transfer of C2H5 from Al(C2H5)2(Cp)* to the surface, leaving Al(C2H5)(Cp)* and C2H5*, on Al/Ru-terminated RuAl(110) / harmonic transition-state theory on r2SCAN+rVV10//rev-vdW-DF2 (remark: the same calculation in rev-vdW-DF2 missed its lab check on barriers; an adsorbate's ring lies on the surface, and has nearly left its metal; the slab's lower magnetic state isn't used) / log10 of the forward rate coefficient in s⁻¹ at 200 °C: 11.0 / log10 of the forward rate coefficient in s⁻¹ at 300 °C: 11.4 / log10 of the forward rate coefficient in s⁻¹ at 400 °C: 11.7 / lg(k_rev/s⁻¹) at 300 °C, site-normalised, unit coverages: 8.0